1. Mg₂P₂O₇·2H₂O (space group C2): r2SCAN net moment 0.00 μB per atom
2. MnO₅V₄ (space group Immm): r²SCAN+U density 5.47 g/cm³, energy above competing phases 33 meV/atom
3. ordered Ba₀.₅Sr₀.₅MoO₃ (space group P4/mmm): r2SCAN shear modulus 89 GPa, Young's modulus 230 GPa
4. B₄MgNi₂Sc₃ (space group Pmmm): PBE density 4.36 g/cm³, energy above competing phases 68 meV/atom, cohesive energy 5.43 eV/atom, states at Fermi level 0.33 per eV per atom
5. CoMnSb (space group R3̄m): r2SCAN net moment 0.00 μB per atom [experimental value: CoMnSb (Fm-3m superstructure of C1b): saturation moment per atom = 1.27 μB (stoichiometric bulk sample)]
6. MgNi₂Sb (space group Fm3̄m): r²SCAN+rVV10 energy of formation -0.21 eV per atom
7. AlCuF₆Na (space group P4mm): r2SCAN net moment 0.00 μB per atom
8. F₅MnNa₂ (space group P4/mmm): r²SCAN+U calculated band gap 2.10 eV
9. C₂Li₂MgO₆ (space group P1̄): HSE06 calculated least direct gap 7.67 eV, density 2.53 g/cm³, energy above competing phases 15 meV/atom
10. CrMn₂NbO₆ (space group R3): r2SCAN largest atomic moment 4.07 μB, magnetisation 0.00 T, lead of parallel spins over the best other order -64 meV per magnetic atom
11. AgF₂ (argentic fluoride) (space group Cmce): r2SCAN density 5.79 g/cm³, cohesive energy 2.87 eV/atom [experimental value: AgF2 (orthorhombic, Pbca): density = 5.942 g/cm³]
12. KAlSi3O8 (space group P3), compare: structure: LDA against the same structure energy in LDA above the lower structure in its try's report 22 meV per atom